Simulation summary

Calculations on the reaction TiCp2* → Ti(Cp)* + (Cp)* on Si-terminated C54-TiSi2(111) with RPBE//rev-vdW-DF2 (remark: this method puts whole depositions too far uphill; the surface itself rearranges) yield a reaction energy (each species adsorbed separately) of -0.58 eV.
With ωB97X-D3(BJ), we obtain for gaseous CF3CF=CH2⁻ (doublet, anion of: 2,3,3,3-tetrafluoropropene) (remark: the ion is at best metastable) a Hirshfeld charge on the CH2 group of -0.35 e, a least positive Hirshfeld charge on one C atom that bears no H of -0.20 e, a most positive Hirshfeld charge on one C atom that bears no H of 0.14 e, a least positive Hirshfeld charge on one F atom of -0.17 e, a most positive Hirshfeld charge on one F atom of -0.11 e and a Hirshfeld spin population on the CH2 group of 0.50.
Calculations on N on O's site next to a vacancy of O in InGaZnO4 in P2/m (with its cations ordered, on the O site with 2 Ga + 2 Zn neighbours at a mean 1.99 Å and the O site with 2 Ga + 2 Zn neighbours at a mean 2.03 Å, net spin 1 μB at charge 0 and 0 μB at charge -1) with HSE06 (remark: one charge is never the lowest (negative U)) yield a transition level above valence band (0/-1) of 2.79 eV and a transition level below conduction band (0/-1) of 0.23 eV.
Calculations on the Ge–vacancy complex (Ge_Si–V_C) in 4H-SiC (4H polytype, charge -1, spin 1/2, on the hexagonal site of C and the hexagonal site of Si, about C1 symmetry, nucleus: Ge with 3 C at 1.99 to 2.02 Å, part of the defect, 2.97 Å from the atom with the most spin) with PBEsol on HSE06 geometries yield a quadrupole coupling eQVzz/h of ⁷³Ge of 36.5 MHz and a net spin on the atom (in its Voronoi cell) of 0.075 electrons.
Calculations on gaseous SeCl4 (name: selenium tetrachloride) with PBE0-D3(BJ)//ωB97X-D3(BJ) (remark: this method's mean absolute error is over its lab check's limit) yield an adiabatic electron affinity of 3.68 eV.
Calculations on the reaction OH(surface) + 1/2 Cl2(g) → Cl(surface) + 1/2 O2(g) + 1/2 H2(g) on β-Si₃N₄(0001) terminated by 6.0 OH and 6.0 NH per nm², after substitution of 6.0 OH per nm² by Cl (periodic surface cell, 1.50 nm² in area) with r²SCAN+rVV10 (remark: not checked against measurements; the starting surface has a lower form) yield a mean reaction energy (from zero up to this coverage) of 1.78 eV.
Calculations on randomly distributed Zr_Al substitutional defects in Al3 Zr1 in Pm3̄m, #221 (8% of Al sites, equivalent to 5.8 per 100 total lattice sites) with LDA on PBEsol geometries yield a density of states at the Fermi level of 0.43 states/(eV atom).
With ωB97X-D3(BJ), we obtain for gaseous TaOF (name: fluorooxotantalum) a Ta-O distance of 1.694 Å, a Ta-F distance of 1.859 Å and a F-Ta-O angle of 111 degrees.
Calculations on Sn on Hf's site next to a vacancy of O in monoclinic HfO2 in P21/c (on the O site with 3 Hf neighbours at a mean 2.08 Å, net spin 0 μB at charge +2 and 1 μB at charge +1, in a metastable form at charge +2) with HSE06 (remark: one charge is never the lowest (negative U); from an extrapolated curve; such barriers missed their lab check, and real ones can be far lower) yield a classical capture barrier from the configuration-coordinate curves (electron capture at charge +2) of 0.27 eV.
Calculations on the technetium–tungsten neutral-atom pair in isolation (lowest state found, E(AB) − E(A) − E(B)) with scalar-relativistic ωB97M-V (remark: not checked against measurements) yield an interaction energy (0.35 Å apart) of 10604.0 eV, an interaction energy (0.4 Å apart) of 7258.1 eV, an interaction energy (0.45 Å apart) of 5061.4 eV, an interaction energy (0.5 Å apart) of 3557.8 eV, an interaction energy (0.6 Å apart) of 1886.8 eV and an interaction energy (0.7 Å apart) of 1074.3 eV.
With HSE06 on r²SCAN geometries, we obtain for an O atom (bonded to 2 In and 2 Zn at 1.96 to 2.20 Å) in a-InGaZnO (In:Ga:Zn = 2:3:1) (melt-quench model no. 1, without defects) (remark: such values missed their lab check; a learned potential made the glass) a quadrupole coupling C_Q of ¹⁷O of -2.08 MHz.
Calculations on a regular Si-N bond near the interface of nitrided SiO2 on 4H-SiC(11-20) (0.8 Å into the 4H-SiC from interface 1, total charge 0, reaction: among the atoms of Si-N + HF, a step that breaks F-H and forms Si-F and N-H) with r²SCAN+rVV10 + transition-state theory with a kT/h prefactor (remark: one path at one site in one model; a more direct path may be much lower; not checked against measurements) yield a log10 of the zero-point-corrected forward rate per second (at 125 °C) of -5.2, a log10 of the zero-point-corrected forward rate per second (at 400 °C) of 2.4, a log10 of the zero-point-corrected reverse rate per second (at 125 °C) of 0.9 and a log10 of the zero-point-corrected reverse rate per second (at 400 °C) of 6.0.
Calculations on a free-standing (100) film of 2 cation layers cut from polar orthorhombic (Pca21) ZrO2 (polar axis c, with 2 H2O taken up on each face per 26 Å² cell) with r²SCAN+rVV10 (remark: not checked against measurements) yield a mean cation Bader charge in cation layer 1 (counted from the surface, mean of both faces) of 2.67 e.
Calculations on the reaction CH3C* → CH3* + C* on Ni(111) with rev-vdW-DF2 yield a C-C distance in the transition state (breaking bond) of 2.13 Å, a magnitude of the transition state's imaginary frequency (rigid slab) of 300 cm-1, a net Bader charge on the adsorbate in the transition state of -0.49 e and a zero-point correction to the forward barrier of -0.07 eV.
Calculations on an O atom (bonded to 2 In and 1 Ga at 1.86 to 2.17 Å) in amorphous In-Ga oxide (In:Ga = 1:1) (defect-free, quenched sample 2) with LAK on r²SCAN geometries (remark: such values missed their lab check; a learned potential made the glass) yield a quadrupole coupling C_Q of ¹⁷O of 5.18 MHz.
Calculations on the reaction AlH(acac)* → AlH* + acac* on Ir(111) (acac: acetylacetonate) with optB88-vdW//rev-vdW-DF2 (remark: the same calculation in rev-vdW-DF2 missed its lab check; the barrier may be far too high, as the path may not begin at the reactant's lowest pose; DFT didn't follow the whole path) yield an activation barrier from the adsorbed reactant of 2.06 eV.